Task: estimate the RPBE on rescaled PBEsol geometries result for the step along the [-12-10] direction, of the type produced by an offcut toward (0001), on the (10-11)-oriented surface of hexagonal Co (No. 194) (vicinal surface: (30-34), unreconstructed, step height: one layer, terrace width: 14.5 Å, terrace termination: short d12, edge termination: 2nd lowest PBEsol energy, min. CN: 7 (Co)) (remark: such dipoles came out smaller than the few measured ones).
Answer: electric dipole moment of one repeat length of step (positive for work function change ΔΦ < 0) 0.097 D